Computed values

formula	space group	method	result
CuTe2Y	P2/m	r2SCAN+rVV10	gap slope with pressure -79.1 meV/GPa; theoretical gap slope with log volume 3.95 eV; theoretical least direct gap slope with log volume 2.12 eV; hydrostatic bulk modulus 49.9 GPa
O4TiV	Cm	r2SCAN+U	gap slope with pressure -26.3 meV/GPa; theoretical gap slope with log volume 4.41 eV; theoretical least direct gap slope with log volume 2.59 eV; log moment slope with log volume 0.46; hydrostatic bulk modulus 167 GPa
Ga2O6SnSr	R-3	r2SCAN	gap slope with pressure 53.3 meV/GPa; theoretical gap slope with log volume -5.76 eV; theoretical least direct gap slope with log volume -5.46 eV; hydrostatic bulk modulus 108 GPa
ZrSe2S	P21/m	r2SCAN+rVV10	gap slope with pressure -102 meV/GPa; theoretical gap slope with log volume 3.67 eV; theoretical least direct gap slope with log volume 4.31 eV; hydrostatic bulk modulus 36.1 GPa